DFT results

With r2SCAN on HSE06 geometries, we obtain for a H–H defect pair (H_i–H_i) in rutile O2Ti (#136) (charge 0, spin 1, about C1 symmetry, nucleus: Ti with 6 O at 1.99 to 2.04 Å, 5.46 Å from the atom with the most spin) (remark: hardly checked against measurements for such a metal; the orbital term is left out, and may be large; in a test radical the isotropic part was over 25% off the all-electron value) a ⁴⁷Ti anisotropic hyperfine coupling b (A∥ = a + 2b) of 4.05 MHz.